crystal; symmetry; case; method; remark; workfunction [eV]
LaNiSi2; R-3m, No. 166; (11-20)-oriented surface, 5.9-Å-thick slab; HSE; -; 3.56
CoPt; P4/nmm; (101) surface, 10.0 Å film; GGA-PBEsol; -; 5.00
BiCu2Sn; P-3m1, No. 164; (10-10)-oriented surface, 3.7-Å-thick slab; GGA-PBEsol; -; 4.33
Ni3Ta; P6_3/mmc, No. 194; (0001)-oriented surface, 8.5-Å-thick slab; optB86b-vdW; -; 5.05
La3Cu2Zn; P4/mmm; (110) surface, 10.3 Å film; vdW-DF3-opt2; -; 3.09
Hf2SSe5Ta; -; V_Hf^0 center (next to 2 S and 4 Se) in a sheet, calculated in a cell of 27 atoms; HISS; doubtful; 6.45
MgIr4; I4/m; (110) surface, 4.3 Å film; r²SCAN; -; 4.75
Au2Ga2Y; P4/nmm, No. 129; (100)-oriented surface, 8.5-Å-thick slab; MS1; doubtful: the cells may differ in a second way, such as a distortion that only some of them made, so their differences needn't come from the stated change; 4.01
C2Hf3Sn2Zr; P3m1, No. 156; (11-20)-oriented surface, 6.6-Å-thick slab; GGA-PBEsol; -; 3.53
SrPd2InSi; P4/nmm; (100) surface, 4.3 Å film; r2SCAN+SOC; doubtful; 3.33
Cu4MoPt5; P4/mmm, No. 123; (101)-oriented surface, 5.4-Å-thick slab; AM05; -; 4.98
Ba5GaMg4; -; (110) slab, slab thickness ca. 9 Å, Miller indices {110} in the underlying cubic lattice, Al substitution at the outermost Ga positions; GGA-PBEsol; -; 2.65
Cr2NiS4; C2/m, No. 12; (001)-oriented surface, 5.1-Å-thick slab; r²SCAN; doubtful; 5.61
Ba3Ca2Sr; P4/mmm, No. 123; (110)-oriented surface, 9.9-Å-thick slab; WC; -; 1.07
Pt6NiZn2; Fmmm; (010) surface, 11.2 Å film; HSE; doubtful; 5.57
BiO2Zr2; I4/mmm, No. 139; (101)-oriented surface, 10.6-Å-thick slab; GGA-PBEsol; -; 2.68
AuPt3; P4/mmm, No. 123; (110)-oriented surface, 7.9-Å-thick slab; vdW-DF3-opt1; -; 5.83
ScCuIn; P63/mmc; (11-20) surface, 9.0 Å film; r²SCAN; -; 4.34
RhV4; C2/m, No. 12; (001)-oriented surface, 15.7-Å-thick slab; r²SCAN; -; 3.87
AuC2Hf4P; P-6m2, No. 187; (11-20)-oriented surface, 6.6-Å-thick slab; r²SCAN; -; 3.57
YGa6; P4/nbm; (101) surface, 11.6 Å film; HSE; -; 4.04
In2B2As3Sb; Cm; (010) surface, 5.6 Å film; EV93; -; 4.43
V3Cr; P4/mmm; (110) surface, 4.1 Å film; GGA-PBEsol; -; 4.73
ZrTi2Sn2Se10; -; neutral Se vacancy (next to 1 Sn and 2 Ti) in a sheet, 30-atom cell; HSE; doubtful: the run may have ended in a false, metastable or unconverged electronic or spin state; 5.16
ordered Ba0.5Sr0.5; -; (001) slab, thickness of about 10 Å, with substitution of the outermost Sr by Ca; r²SCAN; -; 2.43
TiMoC; -; (11-20) film, about 8 Å thick, with Al for the outermost Ti; GGA-PBEsol; -; 4.14
CuO6RhSr2; -; (100) slab, thickness of about 10 Å, with substitution of the outermost O by C; DFT-LDA; doubtful; 5.10
B2CNi2Y; I4/mmm, No. 139; (100)-oriented surface, 7.0-Å-thick slab; DFT-LDA; -; 4.32
Hf2TaSe6; R-3; sheet, 1 layer; r2SCAN+D3(BJ); -; 4.97
HfTi4MoN6; C2/m; (100) surface, 9.1 Å film; GGA-PBEsol; -; 3.50
O2Sb3Sr6; -; (101) slab, ca. 15 Å thick, in the ordered crystal's own setting; HSEsol; -; 3.22
NiPtO3; R-3; (11-20) surface, 7.7 Å film; r2SCAN+rVV10; not the ground state; 6.56